First-principles data

* GaAlZr6P [P-6, hexagonal]: r²SCAN ΔH_f -0.74 eV per atom
* tetragonal yttrium niobate: r²SCAN (remark: doubtful: the cell is unstable against strain in DFT) elastic tensor component C11 261.9 GPa, elastic tensor component C12 129.7 GPa, elastic tensor component C13 70.93 GPa, elastic tensor component C33 219.1 GPa, elastic tensor component C44 37.47 GPa
* hexagonal magnesium boron nitride, P at the N position (5-fold site), 1-in-24 replacement: r²SCAN cell parameter a 3.577 angstrom, cell parameter along the c axis 16.20 angstrom, average bond length at the dopant site (5 nearest neighbors) 2.319 angstrom, volumetric strain based on volume per atom 3.647 %
* La2BaO4 [Cmcm, orthorhombic], neutral La vacancy, 28-atom host supercell, chemical potentials taken from the elemental phases: GGA-PBEsol energy of formation 11.42 eV
* Zn2SrCs2S4 [C2/m, monoclinic], (010) surface, t_film = 4.1 Å: GGA-PBEsol electron affinity 1.99 eV
* PtNi3La2Ge4 [C222, orthorhombic]: r²SCAN density of states N(E) averaged over approximately E_F ± 0.4 eV 0.580 states/eV per atom
* NiAgRuCu2Al5 [Cm]: GGA-PBEsol volume per atom 14.2 Å³ per atom
* ScRhGe [Pnma], (010) surface, 4.1 Å film: GGA-PBEsol calculated electronic band gap 0.00 eV
* Pd6Ca2Sb3 [P-62m, hexagonal]: r²SCAN density of states N(E) averaged over approximately E_F ± 0.4 eV 0.349 states/eV per atom
* CaGeN [P4/nmm, tetragonal], neutral antisite Ge on the Ca sublattice, 24-atom host supercell, chemical potentials taken from the elemental phases: PET-OMAD-S (machine-learned potential) energy of formation 3.78 eV
* CdCuCsSe2 [C2/m, monoclinic], neutral Cu vacancy, 30-atom simulation cell: optPBE-vdW (remark: doubtful) net magnetic moment of the simulation cell (spin only) 0.463 Bohr magnetons, max. atomic spin moment m_s 0.079 Bohr magnetons
* Fe2P2O7 [P21/c], (010) surface, 14.7 Å film: PBEsol+DMFT largest lasting magnetic moment of any d shell in the paramagnetic regime 3.894 Bohr magnetons, max. d-shell μ_inst 3.908 Bohr magnetons